[r2SCAN] orthorhombic Y6CdIn5 (space group Cmmm): density = 6.399 g/cm³, mean distance to the nearest neighbour = 3.233 Å, lattice constant a = 5.320 Å, lattice constant b = 15.97 Å, lattice constant c = 7.454 Å, mean distance from the Cd site to its 8 nearest neighbours = 3.247 Å
[r2SCAN] monoclinic Co2Ni2IrAl5 (space group P2/m): density = 7.748 g/cm³, mean distance to the nearest neighbour = 2.472 Å, lattice constant a = 6.416 Å, lattice constant b = 2.917 Å, lattice constant c = 6.440 Å, β of the conventional cell = 90.39 °
[r2SCAN] orthorhombic Rh3PtAl4 (space group Pmmm): density = 9.390 g/cm³, mean distance to the nearest neighbour = 2.584 Å, lattice constant a = 3.203 Å, lattice constant b = 4.108 Å, lattice constant c = 8.220 Å, mean distance from the Rh site to its first shell of neighbours = 2.734 Å
[r2SCAN] tetragonal FeCu3 (space group I4/mmm): density = 8.723 g/cm³, mean distance to the nearest neighbour = 2.544 Å, lattice constant a = 3.626 Å, lattice constant c = 7.137 Å, mean distance from the Cu site to its 12 nearest neighbours = 2.551 Å
[PBEsol] Li2PbSn (space group F-43m): density = 5.987 g/cm³, mean distance to the nearest neighbour = 3.128 Å, lattice constant a = 7.224 Å, mean distance from the Pb site to its 8 nearest neighbours = 3.128 Å
[HSE06] cubic CsRbV2N4 (space group F-43m), (001) plane strained biaxially by -1.2%: density = 4.504 g/cm³, mean distance to the nearest neighbour = 2.180 Å, shortest distance from Cs to its first shell of neighbours = 3.386 Å, longest distance from Cs to its first shell of neighbours = 3.559 Å, strain normal to the (001) plane = 1.477 %
[r2SCAN] cubic TiRuRhAl (space group F-43m), (110) plane strained biaxially by +1.2%: density = 8.229 g/cm³, mean distance to the nearest neighbour = 2.615 Å, shortest distance from Ti to its first shell of neighbours = 2.615 Å, longest distance from Ti to its first shell of neighbours = 2.654 Å, strain normal to the (110) plane = -0.831 %
[r2SCAN] VMo2Mn6Si3 (space group C2/m): density = 7.830 g/cm³, mean distance to the nearest neighbour = 2.454 Å, lattice constant a = 8.122 Å, lattice constant b = 5.638 Å, lattice constant c = 6.347 Å, β of the conventional cell = 106.6 °
[PBEsol] Na2InGaTe4 (space group I-42m): density = 4.319 g/cm³, mean distance to the nearest neighbour = 2.754 Å, lattice constant a = 6.178 Å, lattice constant c = 14.93 Å, mean distance from the Na site to its 4 nearest neighbours = 3.043 Å
[HSE06] tetragonal Sr2HfSe4 (space group I4/mmm): density = 5.421 g/cm³, mean distance to the nearest neighbour = 2.708 Å, lattice constant a = 5.112 Å, lattice constant c = 15.70 Å, mean distance from the Sr site to its 9 nearest neighbours = 3.452 Å
[r2SCAN] hexagonal Mo3Ge (space group P6_3/mmc): density = 9.818 g/cm³, mean distance to the nearest neighbour = 2.710 Å, lattice constant a = 5.499 Å, lattice constant c = 4.656 Å, mean distance from the Mo site to its 12 nearest neighbours = 2.781 Å [experimental value: Mo3Ge (β-W type, Pm-3n): density 9.97 g/cm³ (X-ray density)]
[r2SCAN] VFe2Al (space group Fm-3m), -1% biaxial strain in the (001) plane: density = 7.054 g/cm³, mean distance to the nearest neighbour = 2.438 Å, shortest distance from Fe to its first shell of neighbours = 2.438 Å, longest distance from Fe to its first shell of neighbours = 2.438 Å, strain normal to the (001) plane = 0.585 %
[r2SCAN] cubic HfNbIr6 (space group Fm-3m): density = 19.61 g/cm³, mean distance to the nearest neighbour = 2.773 Å, lattice constant a = 7.844 Å, mean distance from the Nb site to its 12 nearest neighbours = 2.773 Å
[r2SCAN+rVV10] PPbF7 (space group P-1): density = 5.669 g/cm³, mean distance to the nearest neighbour = 1.767 Å, lattice constant a = 4.550 Å, lattice constant b = 7.054 Å, lattice constant c = 7.226 Å, mean distance from the P site to its 6 nearest neighbours = 1.616 Å
[r2SCAN] tetragonal TiMoCN (space group P4/mmm): density = 7.035 g/cm³, mean distance to the nearest neighbour = 2.143 Å, lattice constant a = 3.058 Å, lattice constant c = 4.287 Å, mean distance from the Mo site to its 6 nearest neighbours = 2.156 Å
[r2SCAN] rhombohedral In4BAs4Sb (space group R3m): density = 5.500 g/cm³, mean distance to the nearest neighbour = 2.502 Å, lattice constant a = 4.224 Å, lattice constant c = 52.25 Å, mean distance from the In site to its 4 nearest neighbours = 2.654 Å
[r2SCAN] monoclinic BaSrCo2Rh4In8 (space group P2/m): density = 8.046 g/cm³, mean distance to the nearest neighbour = 2.800 Å, lattice constant a = 7.734 Å, lattice constant b = 4.464 Å, lattice constant c = 10.32 Å, β of the conventional cell = 104.4 °
[r2SCAN] vacancy-ordered double perovskite Rb2PtCl6 (space group Fm-3m), (001) plane strained biaxially by -0.5%: density = 3.881 g/cm³, mean distance to the nearest neighbour = 2.598 Å, shortest distance from Pt to its first shell of neighbours = 2.335 Å, longest distance from Pt to its first shell of neighbours = 2.336 Å, strain normal to the (001) plane = 0.444 % [experimental value: unstrained Rb2PtCl6 (Fm-3m): density 3.94 g/cm³ (290.65 K)]
[r2SCAN] Ta6WMo (space group Pmmm): density = 16.24 g/cm³, mean distance to the nearest neighbour = 2.809 Å
[r2SCAN] Mg3La3Pt2Ag (space group P-62m): density = 7.533 g/cm³, mean distance to the nearest neighbour = 2.954 Å, lattice constant a = 7.767 Å, lattice constant c = 4.167 Å, mean distance from the Ag site to its 6 nearest neighbours = 2.806 Å
[PBEsol] tetragonal MnNi5In4 (space group P4/mmm): density = 9.401 g/cm³, mean distance to the nearest neighbour = 2.630 Å, lattice constant a = 3.056 Å, lattice constant c = 15.28 Å, mean distance from the In site to its 8 nearest neighbours = 2.682 Å
[HSE06] tetragonal HgPbTe2 (space group P-4m2): density = 6.621 g/cm³, mean distance to the nearest neighbour = 2.938 Å, lattice constant a = 4.817 Å, lattice constant c = 7.166 Å, mean distance from the Te site to its 4 nearest neighbours = 3.008 Å
[r2SCAN] trigonal Zr6PdSn (space group P3): density = 7.512 g/cm³, mean distance to the nearest neighbour = 2.837 Å, lattice constant a = 7.853 Å, lattice constant c = 9.592 Å, mean distance from the Zr site to its first shell of neighbours = 3.190 Å
[r2SCAN] tetragonal Mg4Pt3In (space group P4/mmm): density = 9.835 g/cm³, mean distance to the nearest neighbour = 2.775 Å, lattice constant a = 4.222 Å, lattice constant c = 7.550 Å, mean distance from the Pt site to its first shell of neighbours = 2.886 Å
[r2SCAN+D3(BJ)] tetragonal CSe2 (space group P4_2/mnm), pressure: 1.5 GPa: density = 3.610 g/cm³, mean distance to the nearest neighbour = 1.689 Å, shortest distance from C to its first shell of neighbours = 1.689 Å, longest distance from C to its first shell of neighbours = 1.689 Å
[r2SCAN+D3(BJ)] monoclinic C7H7NO2Se4 (space group P2_1/c): density = 2.817 g/cm³, mean distance to the nearest neighbour = 1.285 Å, lattice constant a = 6.391 Å, lattice constant b = 4.038 Å, lattice constant c = 41.38 Å, β of the conventional cell = 90.33 °
[r2SCAN] monoclinic Y4Hf3Ge3O18 (space group Cm): density = 6.653 g/cm³, mean distance to the nearest neighbour = 1.951 Å, lattice constant a = 16.59 Å, lattice constant b = 5.415 Å, lattice constant c = 9.438 Å, β of the conventional cell = 124.7 °
[PBEsol] AuPd4 (space group I4/mmm): density = 13.76 g/cm³, mean distance to the nearest neighbour = 2.744 Å, lattice constant a = 2.768 Å, lattice constant c = 19.62 Å, mean distance from the Pd site to its 12 nearest neighbours = 2.762 Å
[r2SCAN] monoclinic Ca2Pd2InSn3 (space group Cm): density = 6.884 g/cm³, mean distance to the nearest neighbour = 2.845 Å, lattice constant a = 11.02 Å, lattice constant b = 4.504 Å, lattice constant c = 7.428 Å, β of the conventional cell = 90.71 °
[PBEsol] cubic La6GdSe8 (space group Fm-3m): density = 6.260 g/cm³, mean distance to the nearest neighbour = 2.962 Å, lattice constant a = 11.98 Å, mean distance from the Gd site to its 6 nearest neighbours = 2.923 Å
[r2SCAN] monoclinic BaAuN (space group C2/c): density = 8.372 g/cm³, mean distance to the nearest neighbour = 2.303 Å, lattice constant a = 15.75 Å, lattice constant b = 5.716 Å, lattice constant c = 9.470 Å, β of the conventional cell = 103.5 °
[r2SCAN+D3(BJ)] monoclinic Al3B3N5Sb (space group Cm): density = 2.895 g/cm³, mean distance to the nearest neighbour = 1.645 Å, lattice constant a = 14.99 Å, lattice constant b = 2.854 Å, lattice constant c = 10.62 Å, β of the conventional cell = 129.6 °